defect chalcopyrite HgAl2S4 was studied in DFT (r2SCAN), where its formation energy equals -0.99 eV/atom.